{"compound": "layered hexagonal (held flat) GaN with Gd on 33.3% of the cation sites", "system": "clamped to the wurtzite phase's (0001) plane at 0% biaxial strain, one quasi-random Ga32Gd16N48 cell", "method": "r2SCAN+rVV10", "ECN of Ga": 3.3, "mean bond length of gallium atoms [Å]": 1.894, "ECN of Gd": 4.1, "mean bond length of gadolinium atoms [Å]": 2.239, "ECN of N": 2.8, "mean bond length of nitrogen atoms [Å]": 1.935}